When a free-standing (110) slab of tetragonal (P42/nmc) HfO2 with 8 cation layers (hkl in the 3.6 × 3.6 × 5.2 Å cell setting, O → 2 F substitution at a coverage of 2 per 26 Å² on each surface) is calculated with PBEsol on r2SCAN+rVV10 geometries (remark: not checked against measurements; the bare film is only metastable; it may have no barrier to the lower form; only metastable), the E(products) − E(reactants) per O replaced by 2 F when the clean slab reacts with HF and liberates H2O is -2.566 eV.
We ran r2SCAN+rVV10 on a free-standing (110) slab of tetragonal (P42/nmc) ZrO2 with 6 cation layers (Miller indices based on a 3.6 × 3.6 × 5.2 Å unit cell, replacement of 3 O with 2 N, 1 such per 26 Å² cell on each surface) (remark: not checked against measurements; the bare film is only metastable; it may have no barrier to the lower form; only metastable) and found that its ΔE_rxn for the bare film reacting with NH3 to release H2O, per 3 O exchanged for 2 N (negative = exothermic) is 4.988 eV and its ΔIP vs. bare film (bulk VBM reference, mean of both surfaces) is 0.19 eV.
When a free-standing (011) film of 8 cation layers cut from polar orthorhombic (Pca21) Hf0.5Zr0.5O2 (polar axis c, Hf and Zr in alternate planes, with 1 × (O added as a peroxide) on each face per 37 Å² cell, faces named by its polarization as cut) is calculated with r2SCAN on r2SCAN+rVV10 geometries (remark: not checked against measurements; the film left that phase as it relaxed, and what it became depends on the search; the bare film is only metastable), the peroxide formation energy per added O, referenced to the clean slab and O2 (negative = exothermic) is -0.757 eV.